Simulation summary

scalar-relativistic CCSD(T) run on single gas-phase pair of neutral H and Lu atoms, head-on impact, CM-frame energies, lowest electronic state obtained (remark: not checked against measurements) finished: closest-approach distance at 1 eV = 1.247 Å, closest-approach distance at 3 eV = 1.160 Å, closest-approach distance at 10 eV = 0.976 Å, closest-approach distance at 30 eV = 0.758 Å, closest-approach distance at 100 eV = 0.536 Å, closest-approach distance at 300 eV = 0.363 Å
scalar-relativistic PBE0 run on an isolated pair of neutral Mg and Cr atoms, lowest electronic state found, head-on collision, by centre-of-mass energy (remark: not checked against measurements) finished: closest-approach distance at 1 eV = 2.109 Å, closest-approach distance at 3 eV = 1.851 Å, closest-approach distance at 10 eV = 1.492 Å, closest-approach distance at 30 eV = 1.183 Å, closest-approach distance at 100 eV = 0.897 Å, closest-approach distance at 300 eV = 0.633 Å
scalar-relativistic Hartree-Fock run on single gas-phase pair of neutral H and Ga atoms, head-on impact, CM-frame energies, lowest electronic state obtained (remark: not checked against measurements) finished: closest-approach distance at 1 eV = 1.148 Å, closest-approach distance at 3 eV = 1.055 Å, closest-approach distance at 10 eV = 0.878 Å, closest-approach distance at 30 eV = 0.662 Å, closest-approach distance at 100 eV = 0.4354 Å, closest-approach distance at 300 eV = 0.286 Å
scalar-relativistic PBE0 run on single gas-phase pair of neutral Ne and Nb atoms, head-on impact, CM-frame energies, lowest electronic state obtained (remark: not checked against measurements) finished: closest-approach distance at 1 eV = 1.953 Å, closest-approach distance at 3 eV = 1.722 Å, closest-approach distance at 10 eV = 1.463 Å, closest-approach distance at 30 eV = 1.200 Å, closest-approach distance at 100 eV = 0.903 Å, closest-approach distance at 300 eV = 0.679 Å
scalar-relativistic CCSD(T) run on an isolated pair of neutral N and Ca atoms, lowest electronic state found, head-on collision, by centre-of-mass energy (remark: not checked against measurements; less sure, as one determinant describes the pair poorly) finished: closest-approach distance at 30 eV = 0.958 Å
scalar-relativistic Hartree-Fock run on single gas-phase pair of neutral Mo and Te atoms, head-on impact, CM-frame energies, lowest electronic state obtained (remark: not checked against measurements) finished: closest-approach distance at 1000 eV = 0.709 Å, closest-approach distance at 3000 eV = 0.507 Å
scalar-relativistic CCSD(T) run on single gas-phase pair of neutral Co and Hf atoms, head-on impact, CM-frame energies, lowest electronic state obtained (remark: not checked against measurements; lacks spin-orbit coupling, which matters here) finished: closest-approach distance at 3 eV = 1.537 Å, closest-approach distance at 10 eV = 1.410 Å
scalar-relativistic LDA run on single gas-phase pair of neutral Br and Rb atoms, head-on impact, CM-frame energies, lowest electronic state obtained (remark: not checked against measurements) finished: closest-approach distance at 1 eV = 2.027 Å, closest-approach distance at 3 eV = 1.940 Å, closest-approach distance at 10 eV = 1.746 Å, closest-approach distance at 30 eV = 1.468 Å, closest-approach distance at 100 eV = 1.142 Å, closest-approach distance at 300 eV = 0.865 Å
scalar-relativistic MP2 run on single gas-phase pair of neutral Co and Mo atoms, head-on impact, CM-frame energies, lowest electronic state obtained (remark: not checked against measurements) finished: closest-approach distance at 100 eV = 0.997 Å, closest-approach distance at 300 eV = 0.797 Å, closest-approach distance at 1000 eV = 0.599 Å, closest-approach distance at 3000 eV = 0.4201 Å
scalar-relativistic LDA run on single gas-phase pair of neutral Xe and Ta atoms, head-on impact, CM-frame energies, lowest electronic state obtained (remark: not checked against measurements; lacks spin-orbit coupling, which matters here) finished: closest-approach distance at 1 eV = 2.334 Å, closest-approach distance at 3 eV = 2.132 Å, closest-approach distance at 10 eV = 1.865 Å, closest-approach distance at 30 eV = 1.591 Å, closest-approach distance at 100 eV = 1.279 Å
scalar-relativistic ωB97M-V run on an isolated pair of neutral In and Sb atoms, lowest electronic state found, head-on collision, by centre-of-mass energy (remark: not checked against measurements) finished: closest-approach distance at 1000 eV = 0.729 Å, closest-approach distance at 3000 eV = 0.526 Å
scalar-relativistic ωB97M-V run on single gas-phase pair of neutral Rb and Ru atoms, head-on impact, CM-frame energies, lowest electronic state obtained (remark: not checked against measurements) finished: closest-approach distance at 1 eV = 2.003 Å, closest-approach distance at 3 eV = 1.847 Å, closest-approach distance at 10 eV = 1.635 Å, closest-approach distance at 30 eV = 1.410 Å, closest-approach distance at 100 eV = 1.140 Å, closest-approach distance at 300 eV = 0.905 Å